[DFT (r2SCAN)] Na₆O(AsO₄)I [F4̄3m, #216]: computed minimum vertical gap between the valence and conduction bands = 2.73 eV, computed band gap with SOC = 2.66 eV